Simulation summary

GeSnSTe in P4/mmm, no. 123, at 4 GPa by GGA-PBE → volume 25.0 Å³/atom
Ta2S5 in Pbam, no. 55 by RPBE → effective mass of electrons 0.43 m_0